Computed values

Crystal; System; Method; Remark; Result
gaseous CoCp2; -; PBE0-D3(BJ); a ground state's spin is unsure; "shortest Co-C distance (centre to ligand) 2.073 Å; longest Co-C distance (centre to ligand) 2.133 Å; intrinsic atomic orbital charge on the central Co 0.94 e; Bader charge on the central Co 0.75 e"
gaseous Co(allyl)(CO)2; name: (allyl)dicarbonylcobalt; ωB97X-D3(BJ); -; "shortest Co-C distance (center to ligand) 1.759 Å; longest Co-C distance (center to ligand) 2.032 Å; C-Co-C angle 100 degrees; C-Co-allyl angle 130 degrees"
gaseous CoCp(C4H6); C4H6: butadiene; PBE0-D3(BJ); -; "shortest Co-C distance (centre to ligand) 1.958 Å; longest Co-C distance (centre to ligand) 2.088 Å; intrinsic atomic orbital charge on the central Co 0.87 e; Bader charge on the central Co 0.68 e"
gaseous CoMe(CO)2; name: dicarbonyl(methyl)cobalt; ωB97X-D3(BJ); -; "shortest Co-C distance (center to ligand) 1.880 Å; longest Co-C distance (center to ligand) 1.993 Å; smallest C-Co-C angle 101 degrees; largest C-Co-C angle 147 degrees"
gaseous Co(EtCp)⁻; quartet, anion of: (ethylcyclopentadienyl)cobalt; ωB97X-D3(BJ); -; "shortest Co-C distance (center to ligand) 2.206 Å; longest Co-C distance (center to ligand) 2.217 Å"
gaseous CoMe(CO)⁻; doublet, anion of: carbonyl(methyl)cobalt; ωB97X-D3(BJ); -; "shortest Co-C distance (center to ligand) 1.701 Å; longest Co-C distance (center to ligand) 2.019 Å; C-Co-C angle 179 degrees"
gaseous CoCp(NH3)⁺; quartet, cation of: ammine(cyclopentadienyl)cobalt; ωB97X-D3(BJ); -; "shortest Co-C distance (center to ligand) 2.126 Å; longest Co-C distance (center to ligand) 2.249 Å; Co-N distance 2.035 Å; Cp-Co-N angle 147 degrees"
gaseous CoCp(N2); name: (cyclopentadienyl)(dinitrogen)cobalt; ωB97X-D3(BJ); -; "shortest Co-C distance (center to ligand) 2.113 Å; longest Co-C distance (center to ligand) 2.219 Å; Co-N distance (center to ligand) 1.855 Å; Cp-Co-N angle 140 degrees"